Computed values

orthorhombic Al4PtIrNi8Ti2 in Pmmm by r²SCAN -> ρ 8.98 g/cc, signed distance to the hull of all other phases (positive above) 106 meV per atom, cohesive energy per atom 5.18 eV atom⁻¹, D(EF) 0.28 per eV per atom
cubic RhHf2Li in Fm-3m by GGA-PBEsol -> ρ 11.45 g/cc, signed distance to the hull of all other phases (positive above) 128 meV per atom, D(EF) 0.88 per eV per atom
C14 Be2W in P63/mmc by r²SCAN -> ρ 10.75 g/cc, signed distance to the hull of all other phases (positive above) -97 meV per atom, cohesive energy per atom 5.51 eV atom⁻¹, D(EF) 0.31 per eV per atom [measured: density = 10.744 g/cm³ (X-ray density)]
hexagonal Al4Pt2Ho3 in P-62m by GGA-PBEsol -> ρ 9.38 g/cc, signed distance to the hull of all other phases (positive above) 83 meV per atom, D(EF) 0.40 per eV per atom